Q: What does DFT (LDA) give for LiSbS2 in #47 (at 8 GPa)?
A: The density of states N(E) averaged over approximately E_F ± 0.2 eV is 0.384 states/eV per atom and the Fermi-surface average of v_F is 5.406 10⁵ m/s.

Task: estimate the DFT (r2SCAN) result for NbV2MoS6 in R3 (+1.5% biaxial strain in the (0001) plane) (remark: doubtful: it relaxed to a cell whose proportions differ from the given one's by over 8%).
Answer: density of states N(E) averaged over approximately E_F ± 0.2 eV 0.692 states/eV per atom, degree of spin polarisation around E_F 19.63 %, largest local magnetic moment (spin contribution) 1.911 μ_B, E_strained − E_unstrained 0.032 meV atom⁻¹ and half-trace of the in-plane stress tensor (compression negative) -0.156 GPa

Q: What does DFT-PBE give for L12 TaCo3 in #221?
A: The density of states N(E) averaged over approximately E_F ± 0.2 eV is 0.894 states/eV per atom and the Fermi-surface average of v_F is 2.661 10⁵ m/s.

Q: What does MS2 give for the Mg-Au-Ga compound MgAuGa in #189?
A: The density of states N(E) averaged over approximately E_F ± 0.2 eV is 0.284 states/eV per atom.

Q: What does DFT-PBE give for a nanosheet of HfVS4 (hafnium vanadium sulfide) (+1.6% uniaxial strain in its plane, at right angles to a shortest lattice vector, other dimensions held)?
A: The density of states N(E) averaged over approximately E_F ± 0.2 eV is 0.491 states/eV per atom, the degree of spin polarisation around E_F is 96.53 %, the largest local magnetic moment (spin contribution) is 1.045 μ_B, the E_strained − E_unstrained is 1.867 meV atom⁻¹ and the 2D uniaxial stress σ (positive in tension) is 1.130 N/m.

Task: estimate the DFT-PBEsol result for Li2Cu2MoS4 (lithium copper molybdenum sulfide) in #121.
Answer: density of states N(E) averaged over approximately E_F ± 0.2 eV 0.421 states/eV per atom, degree of spin polarisation around E_F 65.63 % and largest local magnetic moment (spin contribution) 1.176 μ_B

Q: What does RPBE give for AgCuCo in I4mm (at 3 GPa)?
A: The density of states N(E) averaged over approximately E_F ± 0.2 eV is 0.956 states/eV per atom, the Fermi-surface average of v_F is 3.137 10⁵ m/s, the degree of spin polarisation around E_F is -69.68 % and the largest local magnetic moment (spin contribution) is 1.694 μ_B.

Task: estimate the DFT (r2SCAN) result for the Lu-Tl compound LuTl3 in #221 (remark: doubtful).
Answer: density of states N(E) averaged over approximately E_F ± 0.2 eV 0.465 states/eV per atom

Q: What does DFT-PBEsol give for hafnium(III) nitride in #194 (on the lattice of NbN)?
A: The density of states N(E) averaged over approximately E_F ± 0.2 eV is 0.286 states/eV per atom and the Fermi-surface average of v_F is 5.592 10⁵ m/s.

Task: estimate the BLYP result for a nanosheet of Mo2ReS6 (molybdenum rhenium sulfide).
Answer: density of states N(E) averaged over approximately E_F ± 0.2 eV 0.431 states/eV per atom

Task: estimate the rSCAN result for TiTaN2 (titanium tantalum nitride) in #156 (+2.4% biaxial strain in the (0001) plane).
Answer: density of states N(E) averaged over approximately E_F ± 0.2 eV 0.632 states/eV per atom and Fermi-surface average of v_F 3.092 10⁵ m/s

Q: What does PW91 give for YRe2SiC in #63 (at 4 GPa)?
A: The density of states N(E) averaged over approximately E_F ± 0.2 eV is 0.434 states/eV per atom.